Computed values

Task: estimate the PBEsol+DMFT result for Heusler TiCo2Al (Fm-3m) (+2.4% biaxial strain in the (001) plane).
Answer: largest long-lived d-shell local moment in the paramagnetic state 0.365 μ_B, largest instantaneous d-shell magnetic moment 1.583 μ_B and quasiparticle mass renormalization 1.724

Q: What does DFT (LDA) give for Y3Si2 (P4/mbm)?
A: The electronic density of states near the Fermi level (within about 0.2 eV) is 0.857 states/eV per atom.